Simulation summary

With PBEsol, we obtain for Cu2InGaO4 (P-3m1) (-1.2% uniaxial strain along [1-100]) a ΔE vs. the undeformed cell of 0.878 meV/atom and a uniaxial stress σ (positive in tension) of -1.683 GPa. Calculations on WS2 (P63/mmc) (+1.2% biaxial strain in the (0001) plane) with LDA yield a ΔE vs. the undeformed cell of 4.667 meV/atom and an average in-plane stress (tensile positive) of 3.621 GPa. With PET-MAD-S 1.6 (machine-learned potential), we obtain for Sn2Si2CGe3 (R3m) (-1% biaxial strain in the (0001) plane) a ΔE vs. the undeformed cell of 2.014 meV/atom and an average in-plane stress (tensile positive) of -1.574 GPa. With MACE-MPA-0 (machine-learned potential), we obtain for RhCo3Si4 (R3, no. 146) (+0.8% biaxial strain in the (0001) plane) a ΔE vs. the undeformed cell of 1.779 meV/atom and an average in-plane stress (tensile positive) of 3.129 GPa. Calculations on IrCoNi2Si4 (Pm) (-2.4% biaxial strain in the (001) plane) with PET-MAD-S 1.6 (machine-learned potential) yield a ΔE vs. the undeformed cell of 14.70 meV/atom and an average in-plane stress (tensile positive) of -8.089 GPa. Calculations on Ta3Ti2C5 (C2/m, no. 12) (+0.75% uniaxial strain along [010]) with MACE-MPA-0 (machine-learned potential) yield a ΔE vs. the undeformed cell of 1.180 meV/atom and a uniaxial stress σ (positive in tension) of 4.637 GPa. Calculations on ordered Si0.125Ge0.875 (Pmm2, no. 25) (+2% biaxial strain in the (100) plane) with PBE yield a ΔE vs. the undeformed cell of 7.444 meV/atom and an average in-plane stress (tensile positive) of 2.535 GPa. Calculations on Fe6CoPt (P4/mmm, no. 123) (+1% biaxial strain in the (001) plane) with PET-OMat-S (machine-learned potential) yield a ΔE vs. the undeformed cell of 1.277 meV/atom and an average in-plane stress (tensile positive) of 1.677 GPa. With SevenNet-0 (machine-learned potential), we obtain for Co4NiSi10 (R-3m, no. 166) (+1% biaxial strain in the (0001) plane) a ΔE vs. the undeformed cell of 1.240 meV/atom and an average in-plane stress (tensile positive) of 1.574 GPa. Calculations on Ag2GaAlS4 (I-4, no. 82) (+2.4% biaxial strain in the (001) plane, other dimensions held) with PET-OMAD-S (machine-learned potential) yield a ΔE vs. the undeformed cell of 10.79 meV/atom and an average in-plane stress (tensile positive) of 3.232 GPa. With PET-OMAD-S (machine-learned potential), we obtain for Sc2InN3 (C2/m, no. 12) (+3% shear strain between [001] and [010]) a ΔE vs. the undeformed cell of 4.519 meV/atom and a τ_shear of 4.126 GPa. Calculations on Ti2SiGe (Pmmm) (+1.6% uniaxial strain along [100], other dimensions held) with MACE-MPA-0 (machine-learned potential) yield a ΔE vs. the undeformed cell of 2.128 meV/atom and a uniaxial stress σ (positive in tension) of 2.766 GPa. Calculations on LaAgTi2O6 (P4/mmm, no. 123) (+3.6% biaxial strain in the (001) plane) with PBE (remark: doubtful) yield a ΔE vs. the undeformed cell of 26.21 meV/atom. Calculations on Hg6ZnSeTe6 (R3m, no. 160) (-1% uniaxial strain along [0001]) with Stillinger-Weber (force field) yield a ΔE vs. the undeformed cell of 0.524 meV/atom and a uniaxial stress σ (positive in tension) of -0.521 GPa. Calculations on Al2GeSiO7 (Cm, no. 8) (+1% biaxial strain in the (001) plane, other dimensions held) with SevenNet-0 (machine-learned potential) yield a ΔE vs. the undeformed cell of 2.145 meV/atom and an average in-plane stress (tensile positive) of 3.105 GPa. With PBE, we obtain for InGaO3 (R32) (-0.75% biaxial strain in the (0001) plane) a ΔE vs. the undeformed cell of 1.590 meV/atom and an average in-plane stress (tensile positive) of -2.679 GPa. With SevenNet-0 (machine-learned potential), we obtain for SnSi5Ge6 (Pmm2) (+1.5% uniaxial strain along [010]) a ΔE vs. the undeformed cell of 1.008 meV/atom and a uniaxial stress σ (positive in tension) of 0.911 GPa. Calculations on Ge3Si11 (R3m) (-1% uniaxial strain along [0001]) with PBEsol yield a ΔE vs. the undeformed cell of 1.152 meV/atom and a uniaxial stress σ (positive in tension) of -1.774 GPa. With MACE-MPA-0 (machine-learned potential), we obtain for TiTaVSi6 (P2, no. 3) (-3% biaxial strain in the (001) plane, other dimensions held) a ΔE vs. the undeformed cell of 45.62 meV/atom and an average in-plane stress (tensile positive) of -19.00 GPa. With EAM (force field), we obtain for Fe2PtPd (P4/mmm, no. 123) (-3% biaxial strain in the (100) plane, other dimensions held) a ΔE vs. the undeformed cell of 31.55 meV/atom and an average in-plane stress (tensile positive) of -13.81 GPa. With PET-OMat-S (machine-learned potential), we obtain for TaNb3Co8 (R3m) (+1% biaxial strain in the (0001) plane) a ΔE vs. the undeformed cell of 3.122 meV/atom and an average in-plane stress (tensile positive) of 3.889 GPa. Calculations on Co7Cu3 (Amm2, no. 38) (+1% uniaxial strain along [010]) with PET-OMat-S (machine-learned potential) yield a ΔE vs. the undeformed cell of 0.738 meV/atom and a uniaxial stress σ (positive in tension) of 2.069 GPa. Calculations on In6As5N (P31m, no. 157) (+1.2% biaxial strain in the (0001) plane) with PET-OMat-S+D3(BJ) (machine-learned potential) yield a ΔE vs. the undeformed cell of 2.748 meV/atom and an average in-plane stress (tensile positive) of 1.394 GPa. Calculations on ScZr2C3 (I4/mmm) (+4.5% biaxial strain in the (110) plane, other dimensions held) with CHGNet 0.3.0 (machine-learned potential) yield a ΔE vs. the undeformed cell of 69.12 meV/atom and an average in-plane stress (tensile positive) of 16.61 GPa.